First-principles data

* bare Rh(111) slab, surface Rh atom (bonded to 9 Rh, and to O of the adsorbate; 0.1 Å above the adsorbate-free surface's top heavy atom) beside intact adsorbed MeOH, coverage 1.01 × 10¹⁴ cm⁻²: RPBE ΔSCF on r²SCAN+rVV10 geometries core-level Rh 3d5/2 binding energy (from the Fermi level, calibrated to one measured line) 307.01 eV, core-level Rh 3d5/2 binding-energy shift (relative to the substrate's own line) -0.21 eV